Simulation summary

Within GGA-PBE, a free-standing 2D crystal of MnSiS3 (in the unit cell of ZnSiS3) (remark: doubtful) is found to have an E_vac − E_F of 4.80 eV.

Within PBE+D3(BJ), ordered HfS1.75Se0.25 (#156) ((0001)-plane biaxial strain: -2.25%) is found to have a m_h* (harmonic average over directions) of 0.312 m_0, an E_strain of 11.88 meV/atom and a direction-averaged in-plane stress σ_ip (positive for tension) of -3.993 GPa.

ordered Si0.5Ge0.25Sn0.25 (#156) was studied in GGA-PBE, where its DOS near E_F (about ±0.2 eV) equals 0.103 states/eV per atom.

Within PET-OMat-S (machine-learned potential), ordered W0.25Mo0.75N (#12) is found to have an E_f of -0.43 eV per atom.

Na2LiF3 (P-3m1) (-1% biaxial strain in the (0001) plane) was studied in GGA-PBE, where its E_strain equals 1.081 meV/atom and its direction-averaged in-plane stress σ_ip (positive for tension) equals -1.096 GPa.

Ga2AlPAs2 (Imm2) (+1% biaxial strain in the (001) plane) was studied in HSE06@PBE, where its calculated E_g^dir equals 1.738 eV.

Within LDA, CdHgZnTe3 (cadmium mercury zinc telluride) (#44) is found to have an atomic volume of 31.2 Å3/atom.

InAlS3 (indium aluminum sulfide) (#155) was studied in MACE-MPA-0 (machine-learned potential), where its E_f equals -0.73 eV per atom.

Within GGA-PBEsol, orthorhombic beta-LiAlO2 is found to have a calculated VBM–CBM gap of 4.93 eV.

Within HSE06@PBE, In2GaAl3P2N4 (#1) ((001)-plane biaxial strain: +1.2%) is found to have a calculated VBM–CBM gap of 2.19 eV.

Within GGA-PBE, CrFeB2 (chromium iron boride) (#109) (-1% [110] uniaxial strain) is found to have a calculated VBM–CBM gap of 0.00 eV.

Within HSE06@PBE, ordered Ge1.5Si1.5N4 (#9) is found to have a calculated E_g^dir of 4.701 eV.